Simulation summary

a bilayer of SnSSe (Se-Sn-S from the bottom) on PtSe2 in AbC BcA stacking, sites lettered from the bottom, anions in capitals, strained to a common lattice by optB86b-vdW (remark: not checked against measurements) -> E_VBM − E_vac (top side) -5.994 eV, conduction band minimum relative to the top vacuum level -5.552 eV
5-layer MoSe2 stacked AbA BcB CaC BcB CaC from bottom to top, sites labeled bottom to top, uppercase for anions and lowercase for cations by r2SCAN+rVV10 (remark: not checked against measurements) -> E_VBM(Γ) − E_vac (top side) -5.253 eV, layer-projected weight of the valence band maximum (VBM) on layer 1 from the bottom 3 %, layer-projected weight of the valence band maximum (VBM) on layer 2 from the bottom 21 %, layer-projected weight of the valence band maximum (VBM) on layer 3 from the bottom 42 %, layer-projected weight of the valence band maximum (VBM) on layer 4 from the bottom 27 %, layer-projected weight of the valence band maximum (VBM) on layer 5 from the bottom 6 %
antiparallel bilayer in AbC BaC stacking made of CdI2-type ZnCl2 lying on HfS2, sites labeled bottom to top, uppercase for anions and lowercase for cations, strained to the same lattice parameter by r2SCAN+rVV10 (remark: not checked against measurements) -> E_VBM(Γ) − E_vac (top side) -6.582 eV, layer-projected weight of the valence band maximum (VBM) on layer 1 from the bottom 100 %, layer-projected weight of the valence band maximum (VBM) on layer 2 from the bottom 0.00 %, vacuum-aligned CBM at M (top-side vacuum reference) -5.114 eV, wavefunction weight on layer 1 from the bottom at the conduction band edge E_c 100 %, wavefunction weight on layer 2 from the bottom at the conduction band edge E_c 0.00 %
1L CuInP2Se6 (CuInP2S6 prototype), under +4% biaxial strain, relaxed from a polar initial structure, polarization up by r2SCAN+rVV10 (remark: not checked against measurements) -> VBM at K relative to the vacuum level above -5.806 eV, conduction band minimum at Γ relative to the top vacuum level -4.781 eV
a bilayer of H-WSeTe (Te-W-Se from the bottom) on H-WSeTe (Se-W-Te from the bottom) in AbA BaB stacking, sites lettered from the bottom, anions in capitals by optB86b-vdW (remark: not checked against measurements) -> E_VBM − E_vac (top side) -5.375 eV, conduction band minimum relative to the top vacuum level -4.239 eV
a bilayer of GaSe-type Ga2SSe (S-Ga-Ga-Se from the bottom) on SnS2 in AbC BccB stacking, sites lettered from the bottom, anions in capitals, strained to a common lattice by HSE06 on r2SCAN+rVV10 geometries (remark: not checked against measurements) -> VBM relative to the vacuum level above (at 0.21 of the way from Γ to K) -6.381 eV, layer-projected weight of the valence band maximum (VBM) on layer 1 from the bottom 7 %, layer-projected weight of the valence band maximum (VBM) on layer 2 from the bottom 93 %, vacuum-aligned CBM at M (top-side vacuum reference) -4.749 eV, wavefunction weight on layer 1 from the bottom at the conduction band edge E_c 98 %, wavefunction weight on layer 2 from the bottom at the conduction band edge E_c 2 %
heterobilayer of parallel GaSe-type AlS stacked on PtS2 in the AbC BccB configuration, sites labeled bottom to top, uppercase for anions and lowercase for cations, strained to the same lattice parameter by rev-vdW-DF2 with spin-orbit coupling (remark: not checked against measurements) -> VBM relative to the vacuum level above (at 0.30 of the way from Γ to K) -6.085 eV, layer-projected weight of the valence band maximum (VBM) on layer 1 from the bottom 65 %, layer-projected weight of the valence band maximum (VBM) on layer 2 from the bottom 35 %, conduction band minimum (CBM) relative to the top-side vacuum level, at 0.46 of the way from Γ to M -4.647 eV, wavefunction weight on layer 1 from the bottom at the conduction band edge E_c 98 %, wavefunction weight on layer 2 from the bottom at the conduction band edge E_c 2 %
a bilayer of GaSe-type GaInSe2 (Se-In-Ga-Se from the bottom) on GaSe-type GaInSe2 (Se-Ga-In-Se from the bottom) in AbbA CbbC stacking, sites lettered from the bottom, anions in capitals by DFT (LDA) (remark: not checked against measurements) -> E_VBM − E_vac (top side) -5.572 eV, conduction band minimum relative to the top vacuum level -4.511 eV
bilayer of α-In2Se3-type Ga2Te3 (fourfold side down) on α-In2Se3-type Ga2Te3 (fourfold side up) in AcBbA BaAcB stacking, sites labeled bottom to top, uppercase for anions and lowercase for cations by r2SCAN+rVV10 (remark: not checked against measurements; a layer's own planes slip at some shifts, so it may keep its form only by symmetry) -> E_v relative to the top-surface vacuum level (maximum at k = 0.30 × ΓM from Γ) -5.375 eV, layer-projected weight of the valence band maximum (VBM) on layer 1 from the bottom 50 %, layer-projected weight of the valence band maximum (VBM) on layer 2 from the bottom 50 %, conduction band minimum (CBM) relative to the top-side vacuum level, at 0.96 of the way from Γ to M -5.012 eV, wavefunction weight on layer 1 from the bottom at the conduction band edge E_c 50 %, wavefunction weight on layer 2 from the bottom at the conduction band edge E_c 50 %
bilayer of GaSe-type GaInSe2 (Se-In-Ga-Se from the bottom) on ZrSe2 in AbC BaaB stacking, sites labeled bottom to top, uppercase for anions and lowercase for cations, strained to the same lattice parameter by r2SCAN+rVV10 (remark: not checked against measurements) -> E_VBM(Γ) − E_vac (top side) -5.822 eV, layer-projected weight of the valence band maximum (VBM) on layer 1 from the bottom 96 %, layer-projected weight of the valence band maximum (VBM) on layer 2 from the bottom 4 %, vacuum-aligned CBM at M (top-side vacuum reference) -4.879 eV, wavefunction weight on layer 1 from the bottom at the conduction band edge E_c 99 %, wavefunction weight on layer 2 from the bottom at the conduction band edge E_c 1 %
2D GeTe (monolayer, SnS prototype), relaxed from a polar initial structure by DFT (LDA) (remark: not checked against measurements) -> E_VBM − E_vac (top side) -4.225 eV, conduction band minimum relative to the top vacuum level -3.646 eV
5-layer stack of H-MoTe2 in AbA CaC BcB CaC AbA stacking, sites labeled bottom to top, uppercase for anions and lowercase for cations by r2SCAN+rVV10 (remark: not checked against measurements) -> E_VBM(Γ) − E_vac (top side) -5.048 eV, layer-projected weight of the valence band maximum (VBM) on layer 1 from the bottom 9 %, layer-projected weight of the valence band maximum (VBM) on layer 2 from the bottom 27 %, layer-projected weight of the valence band maximum (VBM) on layer 3 from the bottom 27 %, layer-projected weight of the valence band maximum (VBM) on layer 4 from the bottom 27 %, layer-projected weight of the valence band maximum (VBM) on layer 5 from the bottom 9 %
6-layer stack of BN in Ab Bc Ca Bc Ca Ab stacking, sites labeled bottom to top, uppercase for anions and lowercase for cations by HSE06 on r2SCAN+rVV10 geometries (remark: not checked against measurements) -> VBM at K relative to the vacuum level above -6.280 eV, layer-projected weight of the valence band maximum (VBM) on layer 1 from the bottom 100 %, layer-projected weight of the valence band maximum (VBM) on layer 2 from the bottom 0.00 %, layer-projected weight of the valence band maximum (VBM) on layer 3 from the bottom 0.00 %, layer-projected weight of the valence band maximum (VBM) on layer 4 from the bottom 0.00 %, layer-projected weight of the valence band maximum (VBM) on layer 5 from the bottom 0.00 %
a parallel bilayer of CdI2-type CaCl2 in AbC AbC stacking, sites lettered from the bottom, anions in capitals by DFT (LDA) (remark: not checked against measurements) -> E_VBM − E_vac (top side) -8.138 eV, conduction band minimum relative to the top vacuum level -2.938 eV
MoS2 (N = 6) in the AbA–CaC–BcB–CaC–AbA–BcB stacking order, sites labeled bottom to top, uppercase for anions and lowercase for cations by optB86b-vdW (remark: not checked against measurements) -> E_VBM − E_vac (top side) -5.587 eV, conduction band minimum relative to the top vacuum level -4.653 eV
bilayer of BiTeCl (Te-Bi-Cl from the bottom) on BiTeCl (Cl-Bi-Te from the bottom) in AcB AcB stacking, sites labeled bottom to top, uppercase for anions and lowercase for cations by HSE06 on r2SCAN+rVV10 geometries (remark: not checked against measurements) -> E_VBM(Γ) − E_vac (top side) -6.823 eV, layer-projected weight of the valence band maximum (VBM) on layer 1 from the bottom 50 %, layer-projected weight of the valence band maximum (VBM) on layer 2 from the bottom 50 %, conduction band minimum at Γ relative to the top vacuum level -4.990 eV, wavefunction weight on layer 1 from the bottom at the conduction band edge E_c 50 %, wavefunction weight on layer 2 from the bottom at the conduction band edge E_c 50 %
a parallel bilayer of GaSe in AbbA BccB stacking, under a vertical pressure of 4 GPa, sites lettered from the bottom, anions in capitals by rev-vdW-DF2 with spin-orbit coupling (remark: not checked against measurements) -> VBM relative to the vacuum level above (at 0.18 of the way from Γ to K) -5.431 eV, layer-projected weight of the valence band maximum (VBM) on layer 1 from the bottom 48 %, layer-projected weight of the valence band maximum (VBM) on layer 2 from the bottom 52 %, conduction band minimum at Γ relative to the top vacuum level -4.320 eV, wavefunction weight on layer 1 from the bottom at the conduction band edge E_c 48 %, wavefunction weight on layer 2 from the bottom at the conduction band edge E_c 52 %
a parallel bilayer of CdI2-type CaBr2 in AbC AbC stacking, sites lettered from the bottom, anions in capitals by optB86b-vdW (remark: not checked against measurements) -> E_VBM − E_vac (top side) -7.543 eV, conduction band minimum relative to the top vacuum level -2.842 eV
monolayer AlGaSSe2 in the α-In2Se3 structure (bottom to top: Se-Al-S-Ga-Se), polar starting point (bottom metal in tetrahedra, top metal in octahedra), relaxed by PBEsol with spin-orbit coupling (remark: not checked against measurements; another form is lower than the polar one) -> E_VBM(Γ) − E_vac (top side) -6.074 eV, vacuum-aligned CBM at M (top-side vacuum reference) -4.917 eV
PtSSe/PtS2 heterobilayer (top/bottom) in AbC/AcB stacking, upper layer S-Pt-Se bottom to top, sites labeled bottom to top, uppercase for anions and lowercase for cations, strained to the same lattice parameter by HSE06 on r2SCAN+rVV10 geometries (remark: not checked against measurements) -> VBM relative to the vacuum level above (at 0.23 of the way from Γ to K) -5.555 eV, layer-projected weight of the valence band maximum (VBM) on layer 1 from the bottom 45 %, layer-projected weight of the valence band maximum (VBM) on layer 2 from the bottom 55 %, conduction band minimum at 0.75 of the way along Γ–K relative to the top vacuum level -3.920 eV, wavefunction weight on layer 1 from the bottom at the conduction band edge E_c 11 %, wavefunction weight on layer 2 from the bottom at the conduction band edge E_c 89 %
two-layer ZrSSe-on-GaSe stack in AbbA BcA order, Se-Zr-S from the bottom within ZrSSe, sites labeled bottom to top, uppercase for anions and lowercase for cations, strained to the same lattice parameter by DFT (LDA) (remark: not checked against measurements) -> E_VBM − E_vac (top side) -5.875 eV, conduction band minimum relative to the top vacuum level -5.391 eV
AbC/BcA-stacked ZrSSe over SnS2 (Se, Zr and S planes from the bottom up), sites labeled bottom to top, uppercase for anions and lowercase for cations, strained to the same lattice parameter by rev-vdW-DF2 with spin-orbit coupling (remark: not checked against measurements) -> E_VBM(Γ) − E_vac (top side) -5.825 eV, layer-projected weight of the valence band maximum (VBM) on layer 1 from the bottom 0.00 %, layer-projected weight of the valence band maximum (VBM) on layer 2 from the bottom 100 %, vacuum-aligned CBM at M (top-side vacuum reference) -5.467 eV, wavefunction weight on layer 1 from the bottom at the conduction band edge E_c 50 %, wavefunction weight on layer 2 from the bottom at the conduction band edge E_c 50 %
a parallel bilayer of CdI2-type ZnBr2 on GaSe in AbbA BcA stacking, sites lettered from the bottom, anions in capitals, strained to a common lattice by HSE06 on r2SCAN+rVV10 geometries (remark: not checked against measurements) -> VBM relative to the vacuum level above (at 0.21 of the way from Γ to K) -6.236 eV, layer-projected weight of the valence band maximum (VBM) on layer 1 from the bottom 96 %, layer-projected weight of the valence band maximum (VBM) on layer 2 from the bottom 4 %, vacuum-aligned CBM at M (top-side vacuum reference) -3.318 eV, wavefunction weight on layer 1 from the bottom at the conduction band edge E_c 69 %, wavefunction weight on layer 2 from the bottom at the conduction band edge E_c 31 %
a 5-layer stack of InSe in AbbA BccB AbbA BccB CaaC stacking, sites lettered from the bottom, anions in capitals by r2SCAN+rVV10 (remark: not checked against measurements) -> VBM relative to the vacuum level above (at 0.07 of the way from Γ to K) -5.672 eV, layer-projected weight of the valence band maximum (VBM) on layer 1 from the bottom 10 %, layer-projected weight of the valence band maximum (VBM) on layer 2 from the bottom 24 %, layer-projected weight of the valence band maximum (VBM) on layer 3 from the bottom 32 %, layer-projected weight of the valence band maximum (VBM) on layer 4 from the bottom 24 %, layer-projected weight of the valence band maximum (VBM) on layer 5 from the bottom 10 %